formula  case  theory  remark  areal density of contacts between gallium in the film and silicon in the electrode [per nm²]  minimum Ga(film)–Si(electrode) interatomic distance d_min [angstrom]  mean separation of film Ga and electrode Si atoms in contact across the interface [angstrom]  areal density of contacts between scandium in the film and cobalt in the electrode [per nm²]  minimum Sc(film)–Co(electrode) interatomic distance d_min [angstrom]  mean separation of film Sc and electrode Co atoms in contact across the interface [angstrom]
wurtzite-phase Ga0.67Sc0.33N (0001) layer between two grounded Si-terminated CoSi2 (111) contacts  8 cation planes thick, ordered alloy with zigzag chains of the rarer cation, fluorite-type CoSi2 strained to fit the film, abrupt single-domain model, at the interface that the polarization points away from  r2SCAN+rVV10  not checked against measurements  1.2  2.55  2.55  3.5  2.73  2.81